When the first transition state in the aqueous oxidation of the Si-Ge bond of Si(GeH3)2F-GeH3 (a cluster model of SiGe) by peracetic acid (3 further explicit waters, etchant at 1 mol/L, multistep oxidation; at this point: Si-O forms and H transfer) is calculated with ωB97M-V/SMD//B3LYP-D4, the Si-Ge Wiberg bond order (bond to the leaving group) is 0.95, the intrinsic atomic orbital charge on the central Si is 0.68 e, the intrinsic atomic orbital charge on the leaving Ge is 0.20 e and the Si-O Wiberg bond order (forming bond) is 0.29.
When the third transition state in the aqueous cleavage of the Si-Ge bond of SiH(SiH3)2-GeH3 (a cluster model of SiGe) by HF (3 further explicit waters, etchant at 1 mol/L, associative path; at this point: H transfer) is calculated with ωB97M-V/SMD//B3LYP-D4, the Si-Ge Wiberg bond order (bond to the leaving group) is 0.04, the intrinsic atomic orbital charge on the central Si is 0.71 e and the intrinsic atomic orbital charge on the leaving Ge is -0.24 e.
When the first intermediate in the aqueous cleavage of the Si-Ge bond of Si(GeH3)F2-GeH3 (a cluster model of SiGe) by water (3 further explicit waters, in pure water, associative path; at this point: adduct) is calculated with ωB97M-V/SMD//B3LYP-D4, the Si-Ge Wiberg bond order (bond to the leaving group) is 0.90, the intrinsic atomic orbital charge on the central Si is 1.25 e, the intrinsic atomic orbital charge on the leaving Ge is 0.15 e and the Si-O Wiberg bond order (new bond) is 0.65.
When the second transition state in the aqueous oxidation of the Si-Ge bond of SiH2(GeH3)-GeH3 (a cluster model of SiGe) by H2O2 (3 further explicit waters, etchant at 1 mol/L, multistep oxidation; at this point: Ge-O forms, Si-Ge breaks, O-O breaks and H transfer) is calculated with ωB97M-V/SMD//B3LYP-D4, the Si-Ge Wiberg bond order (bond to the leaving group) is 0.66, the intrinsic atomic orbital charge on the central Si is 0.61 e and the intrinsic atomic orbital charge on the leaving Ge is 0.07 e.